1. [AsO₃(C₂H₃O₂)]2- (solvent: water), tetrahedral, singlet, ligand bound by 1 carboxyl O; ligand, in any protonation state: acetate: B3LYP-D4/C-PCM with no outer waters zero-point energy 154.3 kJ/mol, coordination number of As 4